Sc6SiAs2Se3 in C2/m was studied in r2SCAN (remark: metallic, and in good metals electrons carry most of the heat), where its K/G equals 1.48, its speed of sound (longitudinal) equals 5.96 km s⁻¹, its S-wave velocity VS equals 3.55 km s⁻¹, its Debye sound velocity vD equals 3.93 km s⁻¹, its ΘD equals 427 K and its glass limit of κ_lat equals 0.97 W/mK.

Mg6Pd5Cu in Immm was studied in r2SCAN (remark: metallic, and in good metals electrons carry most of the heat), where its K/G equals 3.28, its speed of sound (longitudinal) equals 4.59 km s⁻¹, its S-wave velocity VS equals 2.14 km s⁻¹, its Debye sound velocity vD equals 2.41 km s⁻¹, its ΘD equals 287 K and its glass limit of κ_lat equals 0.79 W/mK.

Within r2SCAN, AgCaSr2 in Pnma (remark: metallic, and in good metals electrons carry most of the heat) is found to have a K/G of 2.21, a speed of sound (longitudinal) of 3.04 km s⁻¹, a S-wave velocity VS of 1.62 km s⁻¹, a Debye sound velocity vD of 1.81 km s⁻¹, a ΘD of 157 K and a glass limit of κ_lat of 0.30 W/mK.

Within r2SCAN, Ti3In2S8 in C2/m is found to have a K/G of 2.52, a speed of sound (longitudinal) of 5.28 km s⁻¹, a S-wave velocity VS of 2.69 km s⁻¹, a Debye sound velocity vD of 3.01 km s⁻¹, a ΘD of 323 K and a glass limit of κ_lat of 0.77 W/mK.

Within r2SCAN, Sn3PdRu2Sc3 in P-62m (remark: metallic, and in good metals electrons carry most of the heat) is found to have a K/G of 2.46, a speed of sound (longitudinal) of 5.00 km s⁻¹, a S-wave velocity VS of 2.57 km s⁻¹, a Debye sound velocity vD of 2.87 km s⁻¹, a ΘD of 322 K and a glass limit of κ_lat of 0.80 W/mK.

Ca4PdAg in P4/mcc was studied in r2SCAN (remark: metallic, and in good metals electrons carry most of the heat), where its K/G equals 2.27, its speed of sound (longitudinal) equals 3.88 km s⁻¹, its S-wave velocity VS equals 2.04 km s⁻¹, its Debye sound velocity vD equals 2.28 km s⁻¹, its ΘD equals 220 K and its glass limit of κ_lat equals 0.47 W/mK.

Within r2SCAN, Sn8Mg4Ba in I4/mmm (remark: metallic, and in good metals electrons carry most of the heat) is found to have a K/G of 8.27, a speed of sound (longitudinal) of 3.00 km s⁻¹, a S-wave velocity VS of 0.97 km s⁻¹, a Debye sound velocity vD of 1.10 km s⁻¹, a ΘD of 110 K and a glass limit of κ_lat of 0.31 W/mK.

Within r2SCAN+rVV10, C8H14CuO12 in P21 is found to have a K/G of 2.47, a speed of sound (longitudinal) of 4.50 km s⁻¹, a S-wave velocity VS of 2.31 km s⁻¹, a Debye sound velocity vD of 2.59 km s⁻¹, a ΘD of 377 K and a glass limit of κ_lat of 1.2 W/mK.

MgZrN2 in Pnma was studied in r2SCAN, where its K/G equals 2.12, its speed of sound (longitudinal) equals 7.62 km s⁻¹, its S-wave velocity VS equals 4.10 km s⁻¹, its Debye sound velocity vD equals 4.57 km s⁻¹, its ΘD equals 575 K and its glass limit of κ_lat equals 1.6 W/mK.

Li2RhAl in F-43m was studied in r2SCAN (remark: metallic, and in good metals electrons carry most of the heat), where its K/G equals 2.17, its speed of sound (longitudinal) equals 5.57 km s⁻¹, its S-wave velocity VS equals 2.98 km s⁻¹, its Debye sound velocity vD equals 3.33 km s⁻¹, its ΘD equals 419 K and its glass limit of κ_lat equals 1.1 W/mK.

Within r2SCAN, Ni3Ca2B6 in Cmmm (remark: metallic, and in good metals electrons carry most of the heat) is found to have a K/G of 1.32, a speed of sound (longitudinal) of 8.49 km s⁻¹, a S-wave velocity VS of 5.22 km s⁻¹, a Debye sound velocity vD of 5.76 km s⁻¹, a ΘD of 783 K and a glass limit of κ_lat of 2.2 W/mK.

SrSb in P-62m was studied in r2SCAN+rVV10, where its K/G equals 1.71, its speed of sound (longitudinal) equals 3.70 km s⁻¹, its S-wave velocity VS equals 2.12 km s⁻¹, its Debye sound velocity vD equals 2.35 km s⁻¹, its ΘD equals 210 K and its glass limit of κ_lat equals 0.40 W/mK.

Within r2SCAN+U, TbFeO3 in Pnma is found to have a K/G of 2.15, a speed of sound (longitudinal) of 6.43 km s⁻¹, a S-wave velocity VS of 3.44 km s⁻¹, a Debye sound velocity vD of 3.84 km s⁻¹, a ΘD of 509 K and a glass limit of κ_lat of 1.5 W/mK.

Al3MgLiH12 in P21/c was studied in r2SCAN, where its K/G equals 1.15, its speed of sound (longitudinal) equals 5.04 km s⁻¹, its S-wave velocity VS equals 3.20 km s⁻¹, its Debye sound velocity vD equals 3.52 km s⁻¹, its ΘD equals 454 K and its glass limit of κ_lat equals 1.2 W/mK.

Within r2SCAN, In3MnLa3Ge2 in P-62m (remark: metallic, and in good metals electrons carry most of the heat) is found to have a K/G of 1.62, a speed of sound (longitudinal) of 4.12 km s⁻¹, a S-wave velocity VS of 2.40 km s⁻¹, a Debye sound velocity vD of 2.66 km s⁻¹, a ΘD of 270 K and a glass limit of κ_lat of 0.58 W/mK.

Within r2SCAN+U, PbV2O10P2 in P21/c is found to have a K/G of 2.58, a speed of sound (longitudinal) of 5.12 km s⁻¹, a S-wave velocity VS of 2.59 km s⁻¹, a Debye sound velocity vD of 2.90 km s⁻¹, a ΘD of 371 K and a glass limit of κ_lat of 1.1 W/mK.

PtRu2Sc3 in P-3m1 was studied in r2SCAN (remark: metallic, and in good metals electrons carry most of the heat), where its K/G equals 2.16, its speed of sound (longitudinal) equals 5.35 km s⁻¹, its S-wave velocity VS equals 2.86 km s⁻¹, its Debye sound velocity vD equals 3.20 km s⁻¹, its ΘD equals 373 K and its glass limit of κ_lat equals 0.95 W/mK.

Ca3Te2 in R-3m was studied in r2SCAN+rVV10 (remark: metallic, and in good metals electrons carry most of the heat), where its K/G equals 1.94, its speed of sound (longitudinal) equals 3.87 km s⁻¹, its S-wave velocity VS equals 2.14 km s⁻¹, its Debye sound velocity vD equals 2.39 km s⁻¹, its ΘD equals 215 K and its glass limit of κ_lat equals 0.42 W/mK.

Sn2PdFeNb2 in I-42d was studied in r2SCAN, where its K/G equals 2.35, its speed of sound (longitudinal) equals 5.39 km s⁻¹, its S-wave velocity VS equals 2.81 km s⁻¹, its Debye sound velocity vD equals 3.14 km s⁻¹, its ΘD equals 352 K and its glass limit of κ_lat equals 0.87 W/mK.

Within r2SCAN+rVV10, Mg2SiSe4 in I-42m is found to have a K/G of 2.52, a speed of sound (longitudinal) of 3.82 km s⁻¹, a S-wave velocity VS of 1.94 km s⁻¹, a Debye sound velocity vD of 2.18 km s⁻¹, a ΘD of 218 K and a glass limit of κ_lat of 0.48 W/mK.

Pd7YTe2 in I4/mmm was studied in r2SCAN (remark: metallic, and in good metals electrons carry most of the heat), where its K/G equals 4.24, its speed of sound (longitudinal) equals 4.09 km s⁻¹, its S-wave velocity VS equals 1.73 km s⁻¹, its Debye sound velocity vD equals 1.96 km s⁻¹, its ΘD equals 219 K and its glass limit of κ_lat equals 0.59 W/mK.

Zr3Ir2PdZn2Al in Amm2 was studied in r2SCAN (remark: metallic, and in good metals electrons carry most of the heat), where its K/G equals 3.51, its speed of sound (longitudinal) equals 4.69 km s⁻¹, its S-wave velocity VS equals 2.13 km s⁻¹, its Debye sound velocity vD equals 2.40 km s⁻¹, its ΘD equals 277 K and its glass limit of κ_lat equals 0.75 W/mK.

Within r2SCAN+U, Pt2Mn2O7 in Fd-3m (remark: metallic, and in good metals electrons carry most of the heat) is found to have a K/G of 2.02, a speed of sound (longitudinal) of 5.95 km s⁻¹, a S-wave velocity VS of 3.25 km s⁻¹, a Debye sound velocity vD of 3.63 km s⁻¹, a ΘD of 490 K and a glass limit of κ_lat of 1.4 W/mK.

Within r2SCAN, Y5Lu11O24 in P1 is found to have a K/G of 2.21, a speed of sound (longitudinal) of 5.62 km s⁻¹, a S-wave velocity VS of 2.99 km s⁻¹, a Debye sound velocity vD of 3.34 km s⁻¹, a ΘD of 410 K and a glass limit of κ_lat of 1.1 W/mK.